According to HSE06, cubic AlGa<sub>7</sub> in Fm-3m has a DOS near E<sub>F</sub> (about ±0.2 eV) of 0.422 states/eV per atom.
At the AM05 level, cubic Au<sub>3</sub>Cr in Pm-3m shows a DOS near E<sub>F</sub> (about ±0.2 eV) of 0.487 states/eV per atom, an average Fermi velocity of 4.805 10⁵ m/s, a spin polarization near the Fermi level of 3.61 %, a VRH shear modulus G of 26.15 GPa, an E<sub>Hill</sub> of 74.27 GPa and a second-order elastic constant C<sub>11</sub> of 172.9 GPa.